Tl8V2O9 [P-3] | r2SCAN+rVV10 | net spin moment 0.00 Bohr magnetons per atom
Li2AuGe [F-43m] | DFT (PBEsol) | net spin moment 0.00 Bohr magnetons per atom